zinc-blende CdS (F-43m), Ge on S's site by hybrid DFT (HSE06) => closest germanium–cadmium distance, charge state -1 2.51 Å, magnitude of the Ge displacement from its lattice site for defect charge -1 0.12 Å